Within PBE with spin-orbit coupling, by independent particles and with the shift to HSE06's gap, In3PS2 in P3m1 (gap: HSE06, wavelength: 589, thickness: 500) is found to have an IPA optical dielectric constant including spin-orbit interaction of 8.20.